First-principles data

| Crystal | Symmetry | Case | Functional | Remark | Result |
|---|---|---|---|---|---|
| NiAg2Al4 | I4mm, No. 107 | (100) slab, slab thickness = 5.7 Å | r²SCAN | doubtful: the cells may differ in a second way, such as a distortion that only some of them made, so their differences needn't come from the stated change | density of states N(E) averaged over approximately EF ± 0.2 eV 0.336 states/eV per atom |
| NbMo4WCN5 | Pm, No. 6 | - | r²SCAN | - | average bond length from W to its 6 closest atoms 2.164 Å; average bond length from Mo to its 6 closest atoms 2.191 Å |
| Sc2InN3 | C2/c, No. 15 | neutral scandium vacancy (VSc) (site 1 of 2), 36-atom supercell | TM | doubtful: the moment doesn't fit the electron count, so bands are partly filled on this k-mesh | calculated largest Eg near the Fermi energy 1.528 eV; calculated energy gap between occupied and unoccupied states 0.000 eV |
| A15 V3Al | - | molybdenum replacing aluminum (Mo(Al)), substituted fraction x = 1/8 | PBEsol+DMFT | - | largest lasting magnetic moment of any d shell in the paramagnetic regime 0.438 μ_B; highest instantaneous on-site magnetic moment of the d electrons 1.939 μ_B |
| Pd3Cu | P6_3/mmc, No. 194 | (0001) slab, slab thickness = 4.4 Å | r²SCAN | doubtful | density of states N(E) averaged over approximately EF ± 0.2 eV 1.220 states/eV per atom |
| Hf5TaC6 | C2/m, No. 12 | (010) slab, slab thickness = 9.7 Å | PBEsol | doubtful | density of states N(E) averaged over approximately EF ± 0.2 eV 0.350 states/eV per atom |
| LaTiIr2Ga | I-4m2, No. 119 | - | PBEsol | - | density of states N(E) averaged over approximately EF ± 0.2 eV 0.811 states/eV per atom |
| Cu2InAlSe4 | Fmm2, No. 42 | - | HSE06 | - | calculated bandgap energy 1.2 eV |
| Zn4S3Te | R3m, No. 160 | neutral sulfur vacancy (VS) (site 1 of 3), 32-atom supercell | HSE06 | doubtful | calculated largest Eg near the Fermi energy 0.615 eV |
| Cd2Zn3S3Se2 | Imm2 | neutral Cd vacancy (next to 4 S), 30-atom cell | r²SCAN | doubtful: the moment doesn't fit the electron count, so bands are partly filled on this k-mesh | net spin magnetic moment per cell 1.53 μ_B; largest local magnetic moment (spin contribution) 0.184 μ_B |
| ZrGe | Cmcm | - | r²SCAN | - | density of states N(E) averaged over approximately EF ± 0.4 eV 0.366 states/eV per atom |
| WVS4 | P-3m1, No. 164 | chromium replacing vanadium (Cr(V)), substituted fraction x = 1/6 | r2SCAN+D3(BJ) | - | energy of substitution 1.1 eV |